Computed values

revPBE0 run on Hg1 S1 Te3 Zn3 (P3m1), (101̄0) biaxial strain, ε = +2.4% (remark: doubtful) finished: calculated bandgap = 0.99 eV
HSE06 run on Cd1 La2 Si1 (Pmmm) finished: calculated bandgap = 0.00 eV
HSE06 run on As2 B4 In1 P3 (R3m), P = 1.5 GPa finished: calculated bandgap = 0.00 eV
HSE06 run on Ac1 Bi1 Rb2 S4 (P2/m) finished: calculated bandgap = 2.59 eV
HSE06+D3 run on Cd3Ga3Te2SeI3 (P31m) finished: calculated bandgap = 1.74 eV
OFR2 run on CdZn5S4Te2 (Cm) finished: calculated bandgap = 0.96 eV
HSE06 run on CdZnSeTe (P3m1), -1.5% biaxial strain in the (0001) plane finished: calculated bandgap = 1.02 eV
DSH run on As1 B2 Sb1 (P4̄m2), +1.5% [100]/[001] shear strain finished: calculated bandgap = 1.35 eV
HISS run on Ge1 S2 (Ibam) (remark: doubtful: it relaxed to a cell whose proportions differ from the given one's by over 8%) finished: calculated bandgap = 4.18 eV; vs expt.: Ge1 S2 (amorphous): optical gap 3.2 eV (298 K, approximate)
rVV10 run on Br1 Cl2 I3 Y2 (P1), using the Sc₂Cl₂I₃Br cell parameters finished: calculated bandgap = 2.17 eV
PBEsol run on ordered Cu₃Se₁.₅S₀.₅ (R3) finished: calculated bandgap = 0.00 eV
vdW-DF3-opt2 run on Ta1 Zn3 (P4/mmm) finished: calculated bandgap = 0.00 eV
BLYP run on orthorhombic-II HfO₂ finished: calculated bandgap = 3.63 eV; vs expt.: HfO2 (phase not stated): band gap 5.8 eV (approximate value)
MS0 run on Nb4 Ru1 (R3̄m) finished: calculated bandgap = 0.00 eV
HSE06 run on BaCaBeSb2 (Cmc21) finished: calculated bandgap = 0.63 eV
PBEsol run on Cs1 K2 Rb1 S2 (P4mm) finished: calculated bandgap = 2.21 eV